Simulation summary

| formula | symmetry | functional | main component Vzz of the EFG tensor at Ra [×10²¹ V/m²] | EFG asymmetry (Ra) |
|---|---|---|---|---|
| RaK3I4 | P63/mmc | r2SCAN+rVV10 | 4.57 | 0.00 |